Task: estimate the PBE result for Ca7YIr2 intermetallic in Cm.
Answer: calculated band gap 0.00 eV

Task: estimate the r²SCAN+rVV10 result for PaBiSb in P4/nmm.
Answer: shear modulus 43 GPa and Young's modulus 110 GPa

Q: What does HSE06 give for the chromium vanadium iodide CrVI4 in Imma?
A: The calculated least direct gap is 1.84 eV.

Task: estimate the r2SCAN result for the sodium beryllium boride NaBe2B in Fm-3m.
Answer: formation energy 0.84 eV per atom

Task: estimate the r2SCAN result for BaSi5PN9 in Pmn21.
Answer: density 3.81 g/cm³, energy above competing phases 53 meV/atom and cohesive energy 5.70 eV/atom

Task: estimate the PBE result for Mn4Co4CuSn in R-3m.
Answer: net magnetic moment 1.71 μB per atom

Q: What does r2SCAN give for Ba6Pd intermetallic in P21/m?
A: The density is 3.87 g/cm³, the cohesive energy is 2.52 eV/atom and the states at Fermi level is 0.77 per eV per atom.

Task: estimate the r2SCAN result for LaYCu2Ge2H2 in P-3m1.
Answer: formation energy -0.65 eV per atom

Task: estimate the PBEsol+DMFT at 600 K result for the potassium nickel oxide KNiO2 in P21/c (double counting: following, kelvin: 600).
Answer: magnetic ions' share of the states at the poorer edge of that gap 0.0 %

Q: What does r2SCAN give for Hf5Zr4C in P-3m1?
A: The net magnetic moment is 0.00 μB per atom.

Task: estimate the r²SCAN+U result for Li2FeSiO4 in Pnma.
Answer: largest atomic moment 3.33 μB, magnetisation 0.00 T and lead of parallel spins over the best other order -7 meV per magnetic atom

Q: What does r2SCAN give for Nb4O5 in I4/mmm?
A: The net magnetic moment is 0.00 μB per atom.

Q: What does r2SCAN give for the sodium copper selenide NaCu4Se4 in P63/mmc?
A: The density is 5.64 g/cm³, the cohesive energy is 3.36 eV/atom and the states at Fermi level is 0.27 per eV per atom.

Q: What does r²SCAN+D3 give for MgF2·5H2O in C2/c?
A: The formation energy is -1.50 eV per atom.

Q: What does r²SCAN+rVV10 give for the cesium zinc bromide Cs3ZnBr5 in I4/mcm?
A: The density is 4.23 g/cm³, the energy above competing phases is -2 meV/atom and the cohesive energy is 3.04 eV/atom.

Q: What does PBEsol+DMFT at 600 K give for the praseodymium magnesium manganese oxide Pr2MgMnO6 in R-3 (remark: 4f levels left out)?
A: The magnetic ions' share of the states at the poorer edge of that gap is 60 %.